formula	symmetry	case	method	distance from the Y atom to its nearest neighbour, N (charge +3) [Å]	displacement of the Y atom from the lattice site (charge +3) [Å]	distance from the Y atom to its nearest neighbour, N (charge 0) [Å]	displacement of the Y atom from the lattice site (charge 0) [Å]	distance from the Y atom to its nearest neighbour, N (charge -1) [Å]	displacement of the Y atom from the lattice site (charge -1) [Å]
Si2CN4	Aea2, no. 41	Y-for-Si substitution (Y_{Si})	r2SCAN	2.32	2.03	2.15	0.61	2.19	0.65